## Ga2SeS (P21/m)
MS-PBEl results
remark: doubtful: it includes the strain energy of another functional's geometry
formation energy: -0.56 eV/atom

## Hf6NO (R-3)
vdW-DF-cx results
remark: doubtful: it includes the strain energy of another functional's geometry
formation energy: -1.32 eV/atom

## W3Se2Te4 (P-6m2)
rSCAN results
remark: doubtful: it includes the strain energy of another functional's geometry
formation energy: -0.23 eV/atom

## Mn3Au5 (P4/mmm)
r²SCAN results
formation energy: -0.31 eV/atom

## C2H8BrN (C2/m)
r²SCAN+D3(BJ) results
formation energy: -0.36 eV/atom

## TiPtNiCd (I-4m2)
LAK results
remark: doubtful: it includes the strain energy of another functional's geometry
formation energy: -0.37 eV/atom

## BaInAlO4 (I4mm)
HSE06 results
formation energy: -2.32 eV/atom

## Y3Ni2AuAl3 (P-62m)
r²SCAN results
formation energy: -0.66 eV/atom

## UPt4Au (F-43m)
r²SCAN results
formation energy: -0.68 eV/atom

## CaNbNO2 (I4/mcm)
HSE06 results
remark: doubtful: it includes the strain energy of another functional's geometry
formation energy: -2.37 eV/atom

## Zr4VN5 (R-3m)
r²SCAN results
formation energy: -1.79 eV/atom

## C12H16NiO2S8 (P-1)
TM results
remark: doubtful: it includes the strain energy of another functional's geometry
formation energy: -0.13 eV/atom

## HfTe5 (Cmcm)
HSE06 results
remark: doubtful: it includes the strain energy of another functional's geometry
formation energy: -0.54 eV/atom

## Ag2CdSnSe2Te2 (Aem2)
PET-OMat-S (machine-learned potential) results
formation energy: -0.23 eV/atom

## Nb2Se9 (C2/c)
rev-vdW-DF2 results
formation energy: -0.50 eV/atom

## BaVNiP2 (I-4m2)
MACE-MPA-0 (machine-learned potential) results
formation energy: -0.88 eV/atom